DFT results

Crystal & Case & Functional & Remark & log10 of the net rate per site in s⁻¹ at 150 °C, ignoring competing reactions & log10 of the net rate per site in s⁻¹ at 250 °C, ignoring competing reactions & log10 of the net rate per site in s⁻¹ at 350 °C, ignoring competing reactions \\
\hline
bare Mo(110) slab & reaction [C4H9S]* + Si(OH)(OtBu)3 → OH* + [C4H9S]Si(OtBu)3 (Si(OH)(OtBu)3 = tris(tert-butoxy)(hydroxy)silane) at a full inhibitor layer of butanethiol (bound by BuSH → C4H9S* + ½ H2; 5.9 per nm²), 1.54 nm² cell, gas at 10 Pa & transition-state theory on rev-vdW-DF2//r2SCAN+rVV10 & not checked against measurements; a surface atom is drawn up, over an unknown barrier; an inhibitor lifts off the surface, over an unknown barrier; from a constrained structure, not a true saddle; the final products' energy is unknown; with estimated vibrations & -103.6 & -84.5 & -71.5 \\